First-principles data

Si4GeSn3 (Cm) by r2SCAN meta-GGA => smallest first-neighbour distance of silicon 2.416 Å, maximum first-shell Si–neighbour separation r_max 2.598 Å
KLaTi₂O₆ (potassium lanthanum titanium oxide) (Fm-3m) by MACE-MPA-0 (machine-learned potential) => Hill shear modulus 105.6 GPa, VRH Young's modulus 265.4 GPa, C11 329.0 GPa, C12 108.4 GPa, C44 102.6 GPa, Poisson's ratio ν_H in the Hill approximation 0.257
TiGeSi₄N₈ (F-43m) by GFN1-xTB (tight binding) => Poisson's ratio ν_H in the Hill approximation 0.228, longitudinal sound velocity v_l (polycrystalline) 9.227 km s⁻¹, transverse acoustic velocity v_T in polycrystalline form 5.476 km s⁻¹, Debye temperature from elastic wave velocities 857.6 K
Ti₈CN₇ (Cmmm), +2% biaxial strain in the (001) plane by DFT (PBEsol) => near-Fermi-level density of states (DOS, window half-width ≈ 0.4 eV) 0.407 states/eV per atom